* L12 Pt3In (space group Pm-3m), -0.5% biaxial strain in the (001) plane: GGA-PBEsol density 18.33 g/cc, mean distance to the closest neighbouring atom 2.809 Å, minimum distance from In to its nearest neighbors 2.809 Å, longest In–X distance (X = first-shell neighbor) 2.825 Å, lattice strain perpendicular to the (001) planes 0.612 %; vs experimental value: unstrained Pt3In (yixunite, Pm-3m): density 18.33 g/cm³ (given as specific gravity)
* hexagonal TaNbGe2 (space group P-6m2, No. 187): r²SCAN density 7.951 g/cc, mean distance to the closest neighbouring atom 2.548 Å, unit cell dimension a 4.453 Å, c lattice constant 5.097 Å, mean bond length between the Ge site and its 5 nearest neighbours 2.562 Å
* tetragonal HfZrCSi (space group P4/mmm, No. 123): GGA-PBEsol density 8.220 g/cc, mean distance to the closest neighbouring atom 2.496 Å, unit cell dimension a 3.530 Å, c lattice constant 5.023 Å, mean bond length between the Si site and its 6 nearest neighbours 2.501 Å
* tetragonal NbRuPtTi (space group P4mm, No. 99): GGA-PBEsol density 11.90 g/cc, mean distance to the closest neighbouring atom 2.640 Å, unit cell dimension a 2.923 Å, c lattice constant 7.134 Å, mean bond length between the Ti site and its 12 nearest neighbours 2.723 Å
* tetragonal BeCuS2 (space group P-4m2, No. 115): GGA-PBEsol density 3.681 g/cc, mean distance to the closest neighbouring atom 2.125 Å, unit cell dimension a 3.411 Å, c lattice constant 5.299 Å, mean bond length between the Cu site and its 4 nearest neighbours 2.236 Å
* cubic Cu3AgI4 (space group P-43m, No. 215): GGA-PBEsol density 5.989 g/cc, mean distance to the closest neighbouring atom 2.609 Å, unit cell dimension a 6.069 Å, avg. distance from Cu to its 4 NNs 2.588 Å, avg. distance from Ag to its 4 NNs 2.756 Å
* hexagonal TaVC2 (space group P-6m2, No. 187): GGA-PBEsol density 10.39 g/cc, mean distance to the closest neighbouring atom 2.152 Å, unit cell dimension a 2.931 Å, c lattice constant 5.494 Å, mean bond length between the V site and its 6 nearest neighbours 2.124 Å
* trigonal RuMoCSi (space group P3m1, No. 156): GGA-PBEsol density 8.318 g/cc, mean distance to the closest neighbouring atom 2.224 Å, unit cell dimension a 2.898 Å, c lattice constant 6.508 Å, mean bond length between the Ru site and its 3 nearest neighbours 2.190 Å
* cadmium(II) telluride, (001) plane strained biaxially by -0.5%: GGA-PBEsol density 5.820 g/cc, mean distance to the closest neighbouring atom 2.812 Å, minimum distance from Cd to its nearest neighbors 2.812 Å, longest Cd–X distance (X = first-shell neighbor) 2.812 Å, lattice strain perpendicular to the (001) planes 0.678 %; vs experimental value: unstrained CdTe (sphalerite, F-43m): density 5.8569 g/cm³ (298 K, X-ray density)
* cubic zirconium(IV) carbide, ε_[110] = +3%, uniaxial: GGA-PBEsol density 6.624 g/cc, mean distance to the closest neighbouring atom 2.323 Å, minimum distance from Zr to its nearest neighbors 2.323 Å, longest Zr–X distance (X = first-shell neighbor) 2.361 Å, ⟨ε_⊥⟩ -0.624 %; vs experimental value: unstrained ZrC (Fm-3m): density 6.7 g/cm³ (ceramic, bulk density)
* trigonal AgCuSb2 (space group P-3m1, No. 164): GGA-PBEsol density 8.228 g/cc, mean distance to the closest neighbouring atom 2.697 Å, unit cell dimension a 4.253 Å, c lattice constant 5.347 Å, mean bond length between the Sb site and its 6 nearest neighbours 2.799 Å
* TaTiC2 (space group P-4m2): GGA-PBEsol density 7.886 g/cc, mean distance to the closest neighbouring atom 2.050 Å, unit cell dimension a 3.355 Å, c lattice constant 4.729 Å, mean bond length between the Ti site and its 4 nearest neighbours 2.048 Å